gaseous MoCl3(OMe), name: trichloro(methoxo)molybdenum by binary-encounter-Bethe (BEB) theory on Hartree-Fock orbitals with an ωB97M-V threshold (remark: not checked against measurements; Hartree-Fock's electronic state may differ from DFT's) => total electron-impact ionization cross section at 70 eV 16.7 Å², total electron-impact ionization cross section at 100 eV 16.5 Å², total electron-impact ionization cross section at 200 eV 13.2 Å², total electron-impact ionization cross section at 500 eV 7.84 Å², total electron-impact ionization cross section at 1000 eV 4.77 Å²
gaseous WH3, name: tungsten trihydride by binary-encounter-Bethe (BEB) theory on Hartree-Fock orbitals with an ωB97M-V threshold (remark: not checked against measurements; Hartree-Fock's electronic state may differ from DFT's) => total electron-impact ionization cross section at 70 eV 7.01 Å², total electron-impact ionization cross section at 100 eV 6.61 Å², total electron-impact ionization cross section at 200 eV 5.07 Å², total electron-impact ionization cross section at 500 eV 2.91 Å², total electron-impact ionization cross section at 1000 eV 1.75 Å²
gaseous RuMeCl3, name: trichloro(methyl)ruthenium by binary-encounter-Bethe (BEB) theory on Hartree-Fock orbitals with an ωB97M-V threshold (remark: not checked against measurements; Hartree-Fock's electronic state may differ from DFT's; a ground state's spin is unsure) => total electron-impact ionization cross section at 70 eV 16.6 Å², total electron-impact ionization cross section at 100 eV 16.2 Å², total electron-impact ionization cross section at 200 eV 12.9 Å², total electron-impact ionization cross section at 500 eV 7.56 Å², total electron-impact ionization cross section at 1000 eV 4.58 Å²
gaseous ZnEt(CF3), name: ethyl(trifluoromethyl)zinc by binary-encounter-Bethe (BEB) theory on Hartree-Fock orbitals with an ωB97M-V threshold (remark: not checked against measurements) => total electron-impact ionization cross section at 70 eV 11.6 Å², total electron-impact ionization cross section at 100 eV 12.0 Å², total electron-impact ionization cross section at 200 eV 10.6 Å², total electron-impact ionization cross section at 500 eV 6.95 Å², total electron-impact ionization cross section at 1000 eV 4.45 Å²
gaseous SiCl2(OMe), name: dichloro(methoxo)silicon by binary-encounter-Bethe (BEB) theory on Hartree-Fock orbitals with an ωB97M-V threshold (remark: not checked against measurements) => total electron-impact ionization cross section at 70 eV 12.7 Å², total electron-impact ionization cross section at 100 eV 12.4 Å², total electron-impact ionization cross section at 200 eV 9.82 Å², total electron-impact ionization cross section at 500 eV 5.74 Å², total electron-impact ionization cross section at 1000 eV 3.47 Å²
gaseous Mo(NtBu)H2, name: (tert-butylimido)dihydridomolybdenum by binary-encounter-Bethe (BEB) theory on Hartree-Fock orbitals with an ωB97M-V threshold (remark: not checked against measurements; Hartree-Fock's electronic state may differ from DFT's) => total electron-impact ionization cross section at 70 eV 17.5 Å², total electron-impact ionization cross section at 100 eV 17.1 Å², total electron-impact ionization cross section at 200 eV 13.6 Å², total electron-impact ionization cross section at 500 eV 8.02 Å², total electron-impact ionization cross section at 1000 eV 4.87 Å²
gaseous BCl2, name: boron dichloride by binary-encounter-Bethe (BEB) theory on Hartree-Fock orbitals with an ωB97M-V threshold (remark: not checked against measurements) => total electron-impact ionization cross section at 70 eV 7.86 Å², total electron-impact ionization cross section at 100 eV 7.55 Å², total electron-impact ionization cross section at 200 eV 5.84 Å², total electron-impact ionization cross section at 500 eV 3.35 Å², total electron-impact ionization cross section at 1000 eV 2.01 Å²
gaseous AuI, name: gold monoiodide by binary-encounter-Bethe (BEB) theory on Hartree-Fock orbitals with an ωB97M-V threshold (remark: not checked against measurements; its ionization threshold is unsure; Hartree-Fock's electronic state may differ from DFT's) => total electron-impact ionization cross section at 70 eV 11.5 Å², total electron-impact ionization cross section at 100 eV 10.8 Å², total electron-impact ionization cross section at 200 eV 8.32 Å², total electron-impact ionization cross section at 500 eV 4.83 Å², total electron-impact ionization cross section at 1000 eV 2.92 Å²